Simulation summary

Q: What does ωB97X-D3(BJ) give for gaseous ReI3 (name: rhenium triiodide)?
A: The zero-point energy is 0.049 eV.

Q: What does ωB97X-D3(BJ) give for gaseous GeCl2(SMe2) (name: dichloro(dimethyl sulfide)germanium)?
A: The zero-point energy is 2.203 eV.

Task: estimate the ωB97X-D3(BJ) result for gaseous Mo(allyl)(CO)2⁺ (singlet, cation of: (allyl)dicarbonylmolybdenum).
Answer: zero-point energy 2.433 eV

Q: What does ωB97X-D3(BJ) give for gaseous AlMe2(dmp) (name: (3-dimethylaminopropyl)dimethylaluminium)?
A: The zero-point energy is 6.584 eV.